First-principles data

Within r²SCAN, YSc2Al (P4/mmm) is found to have a nearest neighbours (Sc–Sc) of 3.22 Å and a nearest neighbours (Y–Al) of 3.22 Å. Within r2SCAN+rVV10, PaAt4 (C2/m) is found to have a nearest neighbours (Pa–At) of 3.02 Å. Fr2LiGdCl6 (Fm-3m) was studied in r2SCAN+rVV10, where its nearest neighbours (Li–Cl) equals 2.59 Å, its nearest neighbours (Gd–Cl) equals 2.66 Å and its nearest neighbours (Fr–Cl) equals 3.72 Å. Rb3UO4 (Cmmm) was studied in r2SCAN+U, where its nearest neighbours (U–O) equals 1.99 Å and its nearest neighbours (Rb–O) equals 2.78 Å. Sc5Ni4Ga (P4/mmm) was studied in r²SCAN, where its nearest neighbours (Sc–Ni) equals 2.71 Å and its nearest neighbours (Sc–Ga) equals 2.88 Å. Within r²SCAN, V3Mo2Ru (Cmmm) is found to have a nearest neighbours (V–Ru) of 2.61 Å and a nearest neighbours (V–Mo) of 2.62 Å. Within r2SCAN+rVV10, Cs4AgAuI2 (P2/m) is found to have a nearest neighbours (Cs–Au) of 3.66 Å, a nearest neighbours (Cs–Ag) of 3.71 Å and a nearest neighbours (Cs–I) of 3.79 Å. Within r2SCAN+rVV10, Cs2ZnVS4 (Fddd) is found to have a nearest neighbours (V–S) of 2.22 Å, a nearest neighbours (Zn–S) of 2.33 Å and a nearest neighbours (Cs–S) of 3.55 Å.